zirconium tantalum gallium carbide ZrTaGaC (space group P3̄m1) by r²SCAN => lowest q = 0 optical phonon frequency ν_opt (minus sign if imaginary) 66.73 1/cm
vanadium molybdenum germanide VMo₅Ge₂ (space group P4̄m2), at the lattice parameters of TiMo₅Ge₂ by MS-B86bl => calculated energy band gap 0.0 eV
Nb5WC3N3 (space group P3m1) by GGA-PBEsol => bulk elastic modulus 337 GPa
copper cadmium aluminum selenide CuCd₂AlSe₄ (space group I4̄2m) by r²SCAN => lowest q = 0 optical phonon frequency ν_opt (minus sign if imaginary) 51.18 1/cm, mean κ_lat (T = 300 K) 3.533 W/(m K), lattice thermal conductivity perpendicular to the c axis at 300 K 3.566 W/(m K), phonon thermal conductivity along the c-axis at 300 K 3.466 W/(m K), directionally averaged lattice thermal conductivity at 300 K without isotope scattering 3.565 W/(m K)
scandium titanium sulfide ScTiS (space group P4/nmm) by r²SCAN => ρ_0λ averaged over transport directions 28.04 10⁻¹⁶ Ω m², ρλ perpendicular to the c-axis 23.86 10⁻¹⁶ Ω m², ρ_0λ along c 43.15 10⁻¹⁶ Ω m²
BaAg₂SnS₂Se₂ (space group C2) by HSE => calculated direct gap E_g,dir 1.280 eV
titanium tungsten molybdenum silicide TiWMoSi₆ (space group Fmm2) by GGA-PBEsol => electron-phonon resistivity at 300 K 19 μΩ cm
Zr3SSe3Te2 (space group P3m1) by LDA => formation energy from the elements -1.2 eV/atom
Mo-Pt-Ag compound Mo₆PtAg (space group Pm3̄) by LDA (remark: doubtful: it includes the strain energy of another functional's geometry) => formation energy from the elements 0.1 eV/atom
monoclinic aluminium niobate, uniaxial strain ∥ [010]: +1.5% by HSE => calculated direct gap E_g,dir 5.313 eV
ordered Sc₀.₅In₀.₂₅Ga₀.₂₅N (space group Cm) by GGA-PBEsol => formation energy from the elements -1.0 eV/atom
cobalt tin fluoride CoSnF₆ (space group R3̄) by MS0 => magnetic moment 0.4 Bohr magnetons per atom
Pd-Au-Ag compound Pd₅AuAg₂ (space group P2/m) by HSE => atomic volume 16 A^3/atom
Si₂GeGa (space group Cm) by LAK => formation energy from the elements 0.4 eV/atom
La-Ru-Zn compound La₂Ru₂Zn (space group Immm) by HSE => density of states within about 0.2 eV of the Fermi energy 0.401 states/eV per atom
cubic triniobium tin by GGA-PBEsol => density 9.094 g cm⁻³, average nearest-neighbor distance 2.705 Å, lattice constant a 5.255 Å, mean distance d_avg of the 12 nearest atoms from the Sn site 2.938 Å; vs experimental value: density 8.95 g/cm³ (Cr3Si type), a = 5.29 Å (beta-W type, 75.1 at.% Nb)